| crystal | symmetry | system | functional | remark | result | measured |
|---|---|---|---|---|---|---|
| W2Mo2Se7Te | Pm | - | SCAN | - | harmonic mean of the directional hole effective masses 0.997 m_e | - |
| hexagonal GaInO6Y2 | #187 | - | DFT (PBE) | - | harmonic mean of the directional hole effective masses 1.227 m_e | - |
| triclinic Ga2Ge4O11 | #2 | using the In2Ge4O11 cell parameters | DFT-LDA | - | harmonic mean of the directional hole effective masses 3.457 m_e | - |
| zinc-blende CdS | F-43m | - | DFT (PBE) | - | harmonic mean of the directional hole effective masses 0.296 m_e | CdS (wurtzite, zincblende): hole mass = 0.8 m_e (300 K) |
| monoclinic Mg3O5Zn2 | #12 | ε_biax = +1.6% in the (001) plane | DFT (PBE) | doubtful | harmonic mean of the directional hole effective masses 1.006 m_e | - |
| Mg5Zn3S4Se4 | Cm | on the lattice of Cd5Zn3S4Se4 | DFT (r2SCAN) | - | harmonic mean of the directional hole effective masses 0.586 m_e | - |
| HfO2 | Pca21 | +2% biaxial strain in the (001) plane | DFT (PBE) | - | harmonic mean of the directional hole effective masses 1.971 m_e; E_strained − E_unstrained 10.64 meV/atom; avg. in-plane stress (+ = tension) 7.345 GPa | - |
| β-Ge3N4 | - | - | DFT (r2SCAN) | doubtful | harmonic mean of the directional hole effective masses 6.223 m_e | - |
| ScZnInO4 | R3m | +2.25% biaxial strain in the (11-20) plane | DFT (r2SCAN) | - | harmonic mean of the directional hole effective masses 1.779 m_e; E_strained − E_unstrained 8.278 meV/atom; avg. in-plane stress (+ = tension) 4.867 GPa | - |
| HfSnO4 | Cmmm | - | rSCAN | - | harmonic mean of the directional hole effective masses 1.694 m_e | - |
| trigonal BeCdSSe | #156 | - | vdW-DF-cx | - | harmonic mean of the directional hole effective masses 0.361 m_e | - |
| orthorhombic Ge3O8Zr | #71 | - | DFT (r2SCAN) | - | harmonic mean of the directional hole effective masses 1.570 m_e | - |